ωB97M-V//ωB97X-D3(BJ) predicts that gaseous HfCp2Me (name: bis(cyclopentadienyl)(methyl)hafnium) has a Hf 5d character of the orbital vacated on vertical ionization of 69 %, a Hf 6s character of the orbital vacated on vertical ionization of 14 %, a C 2p character of the orbital vacated on vertical ionization of 12 %, a fraction of the vertically ionized orbital outside the occupied free-atom shells of 4 % and an RMS radius of the vertically ionized orbital of 1.8 angstrom. ωB97M-V//ωB97X-D3(BJ) predicts that gaseous HfF2(NH2) (name: amidodifluorohafnium) has a Hf 5d character of the orbital vacated on vertical ionization of 52 %, a Hf 6s character of the orbital vacated on vertical ionization of 42 %, a fraction of the vertically ionized orbital outside the occupied free-atom shells of 6 % and an RMS radius of the vertically ionized orbital of 1.7 angstrom. ωB97M-V//ωB97X-D3(BJ) gives gaseous HfCpMe (name: (cyclopentadienyl)(methyl)hafnium) (remark: spin-contaminated) a Hf 5d character of the orbital vacated on vertical ionization of 52 %, a Hf 6s character of the orbital vacated on vertical ionization of 42 % and an RMS radius of the vertically ionized orbital of 1.8 angstrom. ωB97M-V//ωB97X-D3(BJ) gives gaseous HfCl2(NEtMe) (name: dichloro(ethylmethylamido)hafnium) a Hf 5d character of the orbital vacated on vertical ionization of 62 %, a Hf 6s character of the orbital vacated on vertical ionization of 32 %, a fraction of the vertically ionized orbital outside the occupied free-atom shells of 6 % and an RMS radius of the vertically ionized orbital of 1.6 angstrom.